Ba2SnO4 (barium orthostannate), (001) film, ≈13 Å thick, Ba → Pb substitution at the outermost Ba sites
functional: TPSS
E_vac − E_CBM: 2.67 eV

trigonal Cd3SeTe2 (11-20) (P3m1, No. 156), 9.2 Å thin film
functional: PBE0@PBE
E_vac − E_CBM: 3.65 eV

argutite (germanium dioxide), (0 0 1) surface, 4.3 Å thin film
functional: PBE0@PBE
E_vac − E_CBM: 5.80 eV

monoclinic ordered Mg0.8Zn0.2O (1 0 0) (C2/m, No. 12), 8.6 Å thin film
functional: r2SCAN+rVV10
E_vac − E_CBM: 4.03 eV